{"compound": "TaNbCl6Br2", "space_group": "C2", "method": "OFR2", "remark": "doubtful: it includes the strain energy of another functional's geometry", "mixing enthalpy with respect to C2/m NbCl₃Br and C2/m TaCl₃Br [meV/atom]": -2.477}